Computed values

We ran rev-vdW-DF2 on the band of the C-C stretch of CH bonded to two C and Hf (the lower in wavenumber of 2 such; 2 modes per cell) at the reacting site after the step O-Hf(C5H5)2Cl* + H2O → O-Hf(C5H5)2(OH)* + HCl (earlier: HfCp2Cl2 binds at O-H and loses Cl as HCl) on (101)-oriented alpha-cristobalite SiO2 with 4.9 Q3 Si-OH surface sites per nm² (1.6 nm² cell) (remark: the product may have lower forms) and found that its average length of the stretching bonds is 1.421 Å.